Calculated properties

| Crystal | System | Theory | Remark | ¹¹⁵In NMR quadrupolar coupling parameter C_Q [MHz] |
|---|---|---|---|---|
| a-InGaZnO4 model prepared by cooling at 3 K/ps | In atom (bonded to 6 O at 2.05 to 2.56 Å), quenched sample no. 2, free of defects | r2SCAN with semicore states | such values missed their lab check, which had only other elements; a learned potential made the glass | 343 |